| compound | space group | system | functional | remark | formation enthalpy [eV per atom] | observed |
|---|---|---|---|---|---|---|
| cubic Cs$_2$NaBiCl$_6$ (cesium sodium bismuth chloride) | #225 | - | WC | doubtful: it includes the strain energy of another functional's geometry | -1.66 | - |
| VMoN | I41md | - | MACE-MPA-0 (machine-learned potential) | - | -0.53 | - |
| orthorhombic TiTaCu$_2$ intermetallic | #47 | - | PET-OMat-S (machine-learned potential) | - | 0.04 | - |
| TaNbGe2 | P-6m2 | - | r2SCAN meta-GGA | - | 0.22 | - |
| hexagonal CuBaAs (copper barium arsenide) | #187 | - | DFT (PBEsol) | - | -0.77 | - |
| hexagonal BN (boron nitride) | #187 | initial symmetry P$\bar{6}$m2 | r2SCAN+rVV10 | doubtful: it includes the strain energy of another functional's geometry | -1.45 | BN (hexagonal, P63/mmc): formation enthalpy -60.2 kcal/mol (298 K, fluorine combustion calorimetry) |
| TaHfWC3 | I4mm | - | PET-OMAD-S (machine-learned potential) | - | -0.51 | - |
| AlNbC2 | P-6m2 | - | PET-OMAD-S (machine-learned potential) | - | 0.15 | - |